CoFe, (010) film, about 12 Å thick ({110} on the underlying cubic axes), with W for the outermost Fe; PBE; magnetic moment per atom 1.42 Bohr magnetons per atom
Ni2MnIn(110) [No. 225], 8.6 Å film; PBEsol; magnetic moment per atom 1.13 Bohr magnetons per atom